According to r2SCAN+D3(BJ), a sheet of ZrSn2S3Se3 [No. 8] (1L nanosheet) has a mean distance to the nearest neighbour of 2.599 Å, a height between the outermost atoms of 3.239 Å, a lattice constant a of 3.742 Å and a lattice constant b of 19.52 Å.
At the PBE+D3(BJ) level, a sheet of TlGaSeTe [No. 160] (1L nanosheet) shows a mean distance to the nearest neighbour of 2.660 Å, a height between the outermost atoms of 5.322 Å and a lattice constant a of 4.067 Å.
At the DFT (PBEsol) level, a PbCl2-type strontium fluoride(001) slab (3.7 Å thick) shows a mean distance to the nearest neighbour of 2.361 Å, a distance between the film's outermost nuclei of 2.286 Å and a shortest distance between two atoms of 2.354 Å.
At the rev-vdW-DF2 level, a sheet of CrPSe4 [No. 12] (1L nanosheet) shows a mean distance to the nearest neighbour of 2.287 Å, a height between the outermost atoms of 3.864 Å, a lattice constant a of 7.527 Å and a lattice constant b of 11.59 Å.
According to DFT (PBEsol), a CoNiSe4(110) slab [No. 10] (5.8 Å thick) has a mean distance to the nearest neighbour of 2.333 Å, a distance between the film's outermost nuclei of 4.051 Å and a shortest distance between two atoms of 2.291 Å.
At the DFT (PBEsol) level, the (010) surface of HfTiSi4 [Amm2] (5.4 Å film) shows a mean distance to the nearest neighbour of 2.506 Å, a distance between the film's outermost nuclei of 3.836 Å and a shortest distance between two atoms of 2.374 Å.
According to DFT (PBE), a MnP-type nickel germanide(010) slab (7.0 Å thick) has a mean distance to the nearest neighbour of 2.345 Å, a distance between the film's outermost nuclei of 5.228 Å and a shortest distance between two atoms of 2.331 Å.
At the DFT (PBE) level, an AlZr(11-20) slab [No. 187] (6.1 Å thick) shows a mean distance to the nearest neighbour of 2.842 Å, a distance between the film's outermost nuclei of 4.589 Å and a shortest distance between two atoms of 2.754 Å.
At the rev-vdW-DF2 level, a sheet of O1-NiO2 [P-3m1] (3 layers) shows a mean distance to the nearest neighbour of 1.876 Å, a height between the outermost atoms of 10.61 Å and a mean spacing of the layers of 4.360 Å.
According to DFT (PBEsol), a KNa2SbS4(001) slab [No. 121] (11.7 Å thick) has a mean distance to the nearest neighbour of 2.585 Å, a distance between the film's outermost nuclei of 10.18 Å and a shortest distance between two atoms of 2.339 Å.
At the DFT (PBE) level, a (100) film of gallium oxide (Ga2O3) (ca. 12 Å thick, outermost gallium exchanged for indium) shows a mean distance to the nearest neighbour of 1.899 Å, a height between the outermost atoms of 10.61 Å and a distance from a replaced site to the nearest atom of the rest of the film of 2.117 Å.
According to r2SCAN meta-GGA, the (110) surface of vacancy-ordered double perovskite Cs2PtBr6 [Fm-3m] (7.5 Å film) has a mean distance to the nearest neighbour of 2.757 Å, a distance between the film's outermost nuclei of 7.163 Å and a shortest distance between two atoms of 2.480 Å.